Calculated properties

hydroxylated monoclinic HfO2(-111), with 2.3 terminal OH and 2.3 bridging OH per nm², C atom (bonded to 3 H and B, and to Hf of the surface) of intact adsorbed BMe3, coverage 0.76 per nm² by r2SCAN on r2SCAN+rVV10 geometries => net Bader charge of the carbon atom in the ground state -0.49 e, final-state Bader charge of C, including the core-hole charge -1.32 e, extra electrons in the adsorbate's Bader volumes with the core hole relative to the ground state (overestimate of charge transfer) 0.13
bare TiN(100), C atom (in C4H12NSi; bonded to N and 3 C) of the adsorbed product of the step SiH2(NHtBu)2 → SiH2(NHtBu)* + NHtBu*, coverage 0.86 per nm² by r2SCAN on r2SCAN+rVV10 geometries (remark: the program warned about the relaxation's electronic state; the product may have lower forms; the hole is probably overscreened in this small cell) => final-state Bader charge of C, including the core-hole charge -0.72 e, extra electrons in the adsorbate's Bader volumes with the core hole relative to the ground state (overestimate of charge transfer) 0.52
(101) face of alpha-cristobalite SiO2 carrying 4.9 hydroxyls per square nanometre as single silanols, C atom (in C6H15O6Si; bonded to H, 2 O and C) of the adsorbed product of the step O-Si(OEt)3* + O3 → O-Si(OEt)2(OCHMe-OOOH)* (earlier: Si(OEt)4 binds at O-H and loses OEt as EtOH), at a coverage of 0.61/nm² by r2SCAN on r2SCAN+rVV10 geometries (remark: the product may have lower forms) => net Bader charge of the carbon atom in the ground state 1.02 e, final-state Bader charge of C, including the core-hole charge -0.05 e, extra electrons in the adsorbate's Bader volumes with the core hole relative to the ground state (overestimate of charge transfer) 0.07
4H-carborundum [#186], substitutional Be impurity at the C site (Be_C), 4H polytype, charge +4, on the C site with 4 Si at 1.89 Å, atom: C with 1 Be at 1.83 Å and 4 Si at 1.86 to 2.00 Å, 1.8 Å from the defect by DFT (r2SCAN) => net Bader charge on C in the ground state -2.92 e, C Bader charge variation ΔQ with respect to the perfect lattice -0.19 e
bare Si(111), with adatoms and rest atoms (2×2), C atom (in C2H5S; bonded to 3 H and C) of reacted EtSH (split into C2H5S (on Si) and H (on Si)), coverage 0.65 per nm² by r2SCAN on r2SCAN+rVV10 geometries (remark: the real surface's full reconstruction is left out; other products may be lower) => net Bader charge of the carbon atom in the ground state -0.04 e, final-state Bader charge of C, including the core-hole charge -1.11 e, extra electrons in the adsorbate's Bader volumes with the core hole relative to the ground state (overestimate of charge transfer) 0.16
bare Cu(100), C atom (in CO; bonded to O, and to 4 Cu of the surface) of the adsorbed product of the step CoCp(CO)2 → Co(C5H5)(CO)* + CO*, coverage 0.99 per nm² by r2SCAN on r2SCAN+rVV10 geometries (remark: the product may have lower forms) => net Bader charge of the carbon atom in the ground state 0.65 e, final-state Bader charge of C, including the core-hole charge -0.05 e, extra electrons in the adsorbate's Bader volumes with the core hole relative to the ground state (overestimate of charge transfer) 1.18
bare β-Si3N4 (0001) surface, C atom (in C2H6N; bonded to 3 H and N; 2.3 Å above the adsorbate-free surface's top heavy atom) of reacted Ti(NMe2)4 (split into C6H18N3Ti (on N and Si) and C2H6N (on Si)), at a coverage of 0.67/nm² by r2SCAN on r2SCAN+rVV10 geometries (remark: the surface is metastable, as it has a lower form; other products may be lower) => net Bader charge of the carbon atom in the ground state 0.33 e, final-state Bader charge of C, including the core-hole charge -0.77 e, extra electrons in the adsorbate's Bader volumes with the core hole relative to the ground state (overestimate of charge transfer) 0.17
hydroxylated hexagonal La2O3(0001) surface at a coverage of 10.0 OH nm⁻², C atom (in C3H7AlO; bonded to 3 H and C; one of 2 alike) of the adsorbed product of the step O-H* + O-AlMe(OiPr)* → (O)2Al(OiPr)* + CH4 (earlier: AlMe2(OiPr) monomer binds at O-H and loses Me as CH4), at a coverage of 0.83/nm² by r2SCAN on r2SCAN+rVV10 geometries (remark: one of several forms of this termination; the surface is metastable, as it has a lower form; the product may have lower forms) => net Bader charge of the carbon atom in the ground state -0.02 e, highest minus lowest initial-state C 1s core-level shift (CLS) among like atoms 0.10 eV
m-zirconium oxide, Ti-C pair (Ti_Zr–C_O), charge -2, on the O site with 4 Zr at 2.15 to 2.27 Å, atom: C with 1 Ti at 1.90 Å and 3 Zr at 2.17 to 2.22 Å, part of the defect by DFT (r2SCAN) => net Bader charge on C in the ground state -1.63 e